betaII-Li3VO4, neutral vacancy on the vanadium sublattice (v_V), pure-element reservoirs, 32-atom supercell
functional: GGA-PBEsol
E_f: 12.8 eV

Ti3GeO8 (Cm), neutral vacancy on the O sublattice (V_O) (site 4 of 8), pure-element reservoirs, 36-atom supercell
functional: r²SCAN
E_f: 4.6 eV